{"formula": "Mg_Co at the Si-terminated CoSi2(111)/Ru(0001) coincidence interface", "case": "areal solute density 1/0.86 nm⁻², commensurate 7:13 surface cells, θ = 5.2°, ε(Ru) = 2%, 2%", "xc": "RPBE", "remark": "not checked against measurements; an idealized interface, with no sites tried inside the Ru", "segregation energy from its most stable form, off the lattice sites beside an empty Co site, in bulk CoSi2 (negative if bound) (most stable site) [eV]": -2.48}
{"formula": "Ta_Co substitutional defect at the Σ11 (113) symmetric [1-10]-tilt grain boundary in fluorite CoSi2", "case": "substitutional at the most open Co site, one solute per 0.94 nm²", "xc": "r2SCAN meta-GGA", "remark": "not checked against measurements", "segregation energy from its most stable form, off the lattice sites beside an empty Co site, in bulk CoSi2 (negative if bound) [eV]": -1.55}